LaYGeN2O2 [P3m1] by SevenNet-0 (machine-learned potential) (remark: without LO-TO splitting) => top optical phonon 885 cm-1
NpFe2Si2 [I4/mmm] by MACE-MPA-0 (machine-learned potential) (remark: without LO-TO splitting) => top optical phonon 372 cm-1
tetragonal K2SrNb2O7 [I4/mmm, No. 139] by DFT (PBEsol) (remark: without LO-TO splitting) => top optical phonon 801 cm-1
rhombohedral K3TaSeTe3 [R3m, No. 160] by r2SCAN meta-GGA (remark: without LO-TO splitting) => top optical phonon 282 cm-1
hexagonal Zr2Sn [P63/mmc, No. 194] by PET-MAD-S 1.6 (machine-learned potential) (remark: without LO-TO splitting) => top optical phonon 213 cm-1
monoclinic C24H16 [P21, No. 4] by rVV10 (remark: without LO-TO splitting) => top optical phonon 3118 cm-1
orthorhombic TaZr2SiGe [Pmc21, No. 26] by PET-MAD-S 1.6 (machine-learned potential) (remark: without LO-TO splitting) => top optical phonon 389 cm-1
rhombohedral AuAlSe2 [R-3m, No. 166] by vdW-DF2 (remark: without LO-TO splitting) => top optical phonon 322 cm-1
FePd4Co4 [C2/m] by PET-OMat-S (machine-learned potential) (remark: without LO-TO splitting) => top optical phonon 236 cm-1
cubic LiTiIrSn [F-43m, No. 216] by optPBE-vdW (remark: without LO-TO splitting) => top optical phonon 387 cm-1
tetragonal TiPt6Sn [P4/mmm, No. 123] by DFT (PBEsol) (remark: without LO-TO splitting) => top optical phonon 237 cm-1
monoclinic Sr2SiCN4 [C2/m, No. 12], (001) biaxial strain, ε_∥ = -2.4%, ε_⊥ = 0 by DFT (PBEsol) (remark: without LO-TO splitting) => top optical phonon 2041 cm-1